Simulation summary

compound & space group & case & theory & volume [Å³/atom] \\
\hline
AlIrNbLi & P-42m & - & DFT-HSE06 & 14.6 \\
Sc3Sb2Te & C2/m & C2/m ordered phase & DFT-r2SCAN & 25.6 \\
CuPt5P & P4/mmm & -1.5% (001) biaxial strain & DFT-r2SCAN & 14.7 \\
V2LaO6 & C2/m & +1.5% (010) biaxial strain & PET-OMat-S (machine-learned potential) & 16.8 \\